formula & system & theory & remark & result \\
\hline
α-cristobalite SiO$_{2}$(101) at 4.9 OCH$_{3}$/nm² & etch step (*O)3Si(OCH3) + HF(g) + HF(g) → (*O)3SiF + CH3OH(g) + HF(g) (HF replacing OCH3, with a second HF as the proton's relay), 1.63 nm² cell & r2SCAN+rVV10 & - & change in outward dipole moment per cell after the reaction step and removal of any gaseous product, relative to the surface before the step -0.14 e Å \\
transition state in the aqueous oxidation of the Ge-Ge bond of GeH3-GeH3 (a cluster model of germanium) by H2O2 with HF & 3 further explicit waters, etchant at 1 mol/L, its parts already together, one-step oxidation; at this point: 2 Ge-O bonds form, Ge-Ge breaks, O-O breaks and H transfer & B3LYP-D4/C-PCM & - & d(Ge–Ge) for the bond to the leaving group 2.615 Å; magnitude of the imaginary vibrational frequency 713 cm⁻¹; r(Ge–O, forming) 2.390 Å; angle of the bond being formed to the leaving-group bond 57 ° \\
bare Mo(110) & C atom (bonded to 2 H, N and C; one of 4 alike) of intact adsorbed Zr(NEtMe)4, coverage 0.65 per nm² & r2SCAN+rVV10 & - & shortest C–H bond length 1.09 Å; longest C-H bond distance 1.13 Å; interatomic distance between bonded C and N atoms 1.47 Å; bond distance R(C–C) 1.53 Å; vertical distance above the highest heavy atom of the adsorbate-free surface 2.8 Å \\
(0001)-oriented wurtzite-phase ZnO, surface-hydroxylated to 5.6 bridging OH groups/nm² & surface Zn atom (bonded to 3 O, and to O of the adsorbate; 1.2 Å below the adsorbate-free surface's top heavy atom) beside reacted iPrOH (split into C3H7O (on Zn) and H (on O)), coverage 0.92 per nm² & r2SCAN ΔSCF on r2SCAN+rVV10 geometries & the slab has an unscreened polarization field; the slab's own field lowers the top's lines by roughly 0.2 eV against the substrate's; its calibration, in a metal, may not carry over; other products may be lower & Zn 2p3/2 BE (vs. E$_{vac}$ of the adsorbate-free surface, one-point calibration to experiment) 1024.21 eV \\